First-principles data

r2SCAN-D4/SMD//B3LYP-D4 run on H2O + Si(OH)3(Si(GeH3)(SiH3)2) → Si(OH)4 + SiH(GeH3)(SiH3)2 (in water), undissociated molecules at 1 mol/L in pure water, no explicit solvent (remark: checked against only a few measurements) finished: ΔG of reaction (25 °C) = -110.4 kJ/mol
DLPNO-CCSD(T)/CBS//B3LYP-D4 plus ωB97M-V/SMD solvation run on the aqueous reaction H2O + GeF(OH)(GeH3)2 → GeH4 + GeF(OH)2(GeH3), undissociated molecules at 1 mol/L in pure water, no explicit solvent (remark: checked against only a few measurements) finished: ΔG of reaction (25 °C) = -19.8 kJ/mol
ωB97M-V/SMD//B3LYP-D4 run on HF + Hf(OH)3(NHHf(OH)3) → Hf(OH)3(NH2) + HfF(OH)3 (in water), undissociated molecules at 1 mol/L in pure water, no explicit solvent (remark: checked against only a few measurements; the continuum hydrates HF too weakly) finished: ΔG of reaction (25 °C) = -119.1 kJ/mol, E_el(products) − E_el(reactants) = -100.9 kJ/mol
PBE0-D3(BJ)/SMD//B3LYP-D4 run on aqueous reaction with reactants HF and SiF3(PH2) and products SiF4 and PH3, undissociated molecules at 1 mol/L in pure water, no explicit solvent (remark: checked against only a few measurements; the continuum hydrates HF too weakly) finished: ΔG of reaction (25 °C) = -89.7 kJ/mol
ωB97M-V/SMD//B3LYP-D4 run on aqueous reaction with reactants H2O2 and Si(OH)3(SbH2) and products H2O and Si(OH)3(OSbH2), undissociated molecules at 1 mol/L in pure water, no explicit solvent (remark: checked against only a few measurements) finished: ΔG of reaction (25 °C) = -435.1 kJ/mol, E_el(products) − E_el(reactants) = -450.1 kJ/mol
LC-ωPBE-D3(BJ)/SMD//B3LYP-D4 run on the aqueous reaction SiF3(SiH2F) + H2O2 → SiF3(OSiH2F) + H2O, undissociated molecules at 1 mol/L in pure water, no explicit solvent (remark: checked against only a few measurements) finished: ΔG of reaction (25 °C) = -563.3 kJ/mol
LC-ωPBE-D3(BJ)/SMD//B3LYP-D4 run on aqueous reaction HOOCCOOH + Zr(OH)3(OZr(OH)3) → Zr(OH)3(OC(O)(C(O)(OH))) + Zr(OH)4, undissociated molecules at 1 mol/L in pure water, no explicit solvent (remark: checked against only a few measurements) finished: ΔG of reaction (25 °C) = -6.5 kJ/mol
LC-ωPBE-D3(BJ)/SMD//B3LYP-D4 run on H2O + TiF3(OSi(OH)3) → Si(OH)4 + TiF3(OH) (in water), undissociated molecules at 1 mol/L in pure water, no explicit solvent (remark: checked against only a few measurements) finished: ΔG of reaction (25 °C) = 1.3 kJ/mol